We ran r2SCAN on P incorporated in Si(001) at ε = −1% under As exposure with Δμ(As) = −0.1 eV and found that its clearing potential is -0.987 eV, its mean surface stress is 1.87 N/m, its distance to a phase boundary is 0.89 eV and its segregation energy is -0.407 eV.
We ran r2SCAN on P solute in (001)-oriented Ge in contact with Cl at Δμ = −0.05 eV and found that its clearing potential is -0.842 eV, its distance to a phase boundary is 0.76 eV and its segregation energy is -0.678 eV.